formula; case; functional; remark; result
rhombohedral CrGeTe₃ (0001) covered by orthorhombic Nb₂B₃ (010); -; r2SCAN+rVV10; -; "closest atomic contact across the interface 2.78 Å; potential step due to the interface dipole -0.51 eV"
Mg₂Y/GaN (0001) interface; -; DFT-r2SCAN; -; interface energy -0.70 J m⁻²
R3m BaTiO3(11-20) on P21/c La2Si2O7(011); -; r2SCAN+rVV10; -; "W_sep 1.09 J m⁻²; closest atomic contact across the interface 2.33 Å"
largely disordered HfNi/amorphous ZrO₂, with 2 O/nm² at the interface; -; DFT-r2SCAN; a learned potential made the glass; "metal work function after separation from the dielectric 3.730 eV; work of separation W_sep without relaxation 4.550 J m⁻²"
amorphous Pr₂Zr₂O₇–GaN interface; -; DFT-r2SCAN; a learned potential made the glass; "insulator density 5.967 g/cm³; electronic contribution to the insulator's dielectric constant 4.306"
1L TiS₃ supported on In (001); -; r2SCAN+rVV10; -; "ideal work of separation (unrelaxed) 0.466 J m⁻²; interfacial spacing 3.112 Å; WF of the contact 4.028 eV; change in vacuum level upon adsorption of the 2D material 0.920 eV"
Hf₅Si₃/Si (110) interface, with Sr segregation; -; r2SCAN with HSE06 band edges; this method failed its lab check; "ΦBn 0.68 eV; ΦBp 0.44 eV"
orthorhombic Si₂CN₄ (100) covered by hcp Er (0001); -; r2SCAN+rVV10; this method failed a lab check: work of separation; W_sep 2.31 J m⁻²
ZrRu₂/Ge (111) interface; -; r2SCAN with HSE06 band edges; this method failed its lab check; "ΦBn 0.64 eV; ΦBp 0.02 eV"
Pb(111) on KBr(001) (rock salt structure); -; r2SCAN+rVV10 with HSE06 band edges; -; ΦBn 2.58 eV
hexagonal SrIn₂P₂ (0001) covered by tetragonal BaZrN₂ (001); -; r2SCAN+rVV10 with HSE06 band edges; -; "hole barrier from BaZrN₂ into SrIn₂P₂ -0.36 eV; electron barrier from SrIn₂P₂ into BaZrN₂ 0.62 eV"
ZrB₁₂/GaN (0001) interface; -; r2SCAN with HSE06 band edges; this method failed its lab check; "ΦBn 1.50 eV; ΦBp 1.66 eV"
amorphous Hf₂Sc₂O₇–1L WSe₂ interface; -; dielectric-dependent PBE0; "a learned potential made the glass; this method failed its lab check"; calculated dielectric film band gap (Eg) 6.078 eV
RuAl (110) in contact with Ta₂O₅ (100) (B-type pentoxide structure); -; r2SCAN+rVV10 with HSE06 band edges; -; ΦBn 0.99 eV
Al_Si at the C54-TiSi₂(311)/Si(111) interface; 1.3×10¹⁴/cm²; DFT-HSE06; "an idealized interface; the same calculation in r2SCAN failed its lab check"; "n-type Schottky barrier ΦBn 0.56 eV; p-type Schottky barrier height 0.59 eV"
P-4m2 AlInAs2(001) [zincblende (100)] on I-42d CuAlTe2(001), fit 4; -; r2SCAN+rVV10; not checked against measurements; "hole barrier from AlInAs₂ into CuAlTe₂ -0.77 eV; electron barrier from CuAlTe₂ into AlInAs₂ -1.20 eV"
Zn₀.₆₈₇₅Cd₀.₃₁₂₅S/Ge heterojunction on a (110) GaAs substrate; -; HSE06+SOC; -; "hole barrier from Zn₀.₆₈₇₅Cd₀.₃₁₂₅S into Ge -2.007 eV; calculated band gap of Zn₀.₆₈₇₅Cd₀.₃₁₂₅S 2.573 eV; calculated band gap of Ge 0.711 eV"
BiLuO₃/Ba₀.₅Sr₀.₅HfO₃ heterojunction on a (001) Ba₀.₅Sr₀.₅HfO₃ substrate; -; a dielectric-dependent hybrid+SOC; -; "hole barrier from BiLuO₃ into Ba₀.₅Sr₀.₅HfO₃ 1.203 eV; calculated band gap of BiLuO₃ 3.547 eV; calculated band gap of Ba₀.₅Sr₀.₅HfO₃ 6.000 eV"
R-3c InBO3(10-11) on Pbca HfO2(010); -; r2SCAN+rVV10 with HSE06 band edges; -; "hole barrier from InBO₃ into HfO₂ 0.03 eV; electron barrier from HfO₂ into InBO₃ -1.22 eV"
P-4m2 AlInAs2(001) [zincblende (100)] on I4/mmm K2UO4(001); -; r2SCAN+rVV10; -; "W_sep 0.60 J m⁻²; closest atomic contact across the interface 2.22 Å; potential step due to the interface dipole 2.54 eV"
BaZr₀.₅Sn₀.₅O₃/LaYO₃ heterojunction on a (001) LaInO₃ substrate; -; a dielectric-dependent hybrid+SOC; -; "hole barrier from BaZr₀.₅Sn₀.₅O₃ into LaYO₃ -0.607 eV; calculated band gap of BaZr₀.₅Sn₀.₅O₃ 6.595 eV; calculated band gap of LaYO₃ 6.848 eV"
cubic GaP (111)B covered by trigonal La₂O₃ (0001); -; r2SCAN+rVV10; -; "W_sep 0.95 J m⁻²; closest atomic contact across the interface 1.83 Å; potential step due to the interface dipole -0.98 eV"
Nb₃Au₂/Ge (111) interface; -; r2SCAN with HSE06 band edges; this method failed its lab check; "ΦBn 0.52 eV; ΦBp 0.14 eV"
R-3m Sb(0001) on P41212 SiO2(101); -; r2SCAN+rVV10 with HSE06 band edges; this method failed a lab check: a barrier's change between two metals on one substrate; "ΦBn 3.09 eV; ΦBp 4.46 eV"